Calculated properties

Y3Mg3Rh2Al (P-62m) was studied in DFT-r2SCAN, where its cell volume per atom equals 22 Å^3/atom.
Within r2SCAN+rVV10, NaCa₂PaSe₄ (P2/m) is found to have a cell volume per atom of 26 Å^3/atom.
Within DFT-r2SCAN, Ag2ZnGa (Fm-3m) is found to have a cell volume per atom of 16 Å^3/atom.
Within r2SCAN+rVV10, Mo(O₂)F₅ (Immm) is found to have a cell volume per atom of 15 Å^3/atom.
K2MgPa2Se6 (C2/m) was studied in r2SCAN+rVV10, where its cell volume per atom equals 31 Å^3/atom.
Pt₃CuB (C2/m) was studied in DFT-r2SCAN, where its cell volume per atom equals 14 Å^3/atom.
Within DFT-r2SCAN, Pd4CuSb2 (P4/mmm) is found to have a cell volume per atom of 17 Å^3/atom.
Within DFT-r2SCAN, Li₃AlF₆ (C2/c) is found to have a cell volume per atom of 10 Å^3/atom.